Formula & Symmetry & Case & Functional & Remark & Theoretical energy gap [eV] \\
\hline
MgCu5 & C2/m & (110) surface, 10.0 Å film & HSEsol & - & 0.00 \\
CaNiCN & - & (100) film, about 9 Å thick (on the ordered crystal's own axes), with Sr for the outermost Ca & HSE & - & 0.00 \\
TiAuAl & F-43m & - & HISS & - & 1.13 \\
ordered Sn$_{0.5}$Si$_{1.5}$S$_3$ & R3 & - & DSH & - & 1.43 \\
Y$_3$CoAl$_3$Sn$_2$(10-10) & P-62m & 18.6 Å thick film & r2SCAN+rVV10 & - & 0.00 \\
Ag$_8$Ga(100) & I4/mmm & 8.5 Å thick film & HSE & - & 0.00 \\
CuBiO$_3$ & - & thin film exposing the (001) face, ~13 Å thick, indexed on the ordered crystal's axes, outermost Bi replaced by Sb & HSEsol+SOC & - & 1.58 \\
ordered Hg$_{0.4}$Zn$_{0.6}$Te(100) & I-4m2 & 4.4 Å thick film & r²SCAN & - & 1.79 \\
VAu$_3$(0001) & P6$_3$/mmc & 4.6 Å thick film & PBEsol+DMFT & not the ground state & 0.00 \\
ZrPtGa$_2$(001) & Pnma & 9.8 Å thick film & GGA-PBEsol & - & 0.00 \\
LaAg$_2$Zn$_2$(100) & I4/mmm & 6.4 Å thick film & HSE12s & - & 0.00 \\
NaSnF$_2$Br(010) & P2$_1$/m & 6.1 Å thick film & HSE & - & 4.58 \\
Ba$_6$PdAg$_5$ & Cmmm & - & HSE & - & 0.00 \\
Hf$_2$MnRh & - & thin film exposing the (110) face, ~9 Å thick, outermost Mn replaced by Cu & HSE & - & 0.00 \\
Au2ZnAl2 & Pmmn & (100) surface, 10.7 Å film & r²SCAN & - & 0.00 \\
Ti4NiZn & P4/mmm & (110) surface, 4.2 Å film & GGA-PBEsol & - & 0.00 \\
MgZnIn & P-6m2 & (11-20) surface, 11.6 Å film & r2SCAN+SOC & - & 0.00 \\
CoO8Cl2 & R-3 & sheet, 1 layer & HSE & - & 4.93 \\
VSn$_3$SSe$_7$ & Cm & two-dimensional (2D) nanosheet, 2L & BEEF-vdW & - & 0.00 \\
SrCaInN & Cmcm & - & DFT-LDA & - & 0.00 \\
MgPb$_3$SnS$_5$(11-20) & R3m & 8.1 Å thick film & BLYP & doubtful: the cells may differ in a second way, such as a distortion that only some of them made, so their differences needn't come from the stated change & 1.53 \\
ordered Hg$_{0.5}$Zn$_{0.5}$S$_{0.25}$Te$_{0.75}$(010) & Cm & 10.8 Å thick film & r²SCAN & - & 1.22 \\
Sc$_2$CuS & - & thin film exposing the (110) face, ~10 Å thick, indexed on the ordered crystal's axes, outermost Sc replaced by Lu & HSE & - & 0.00 \\
RuPd$_3$SiGe$_3$ & Pm & - & revTPSS & - & 0.00 \\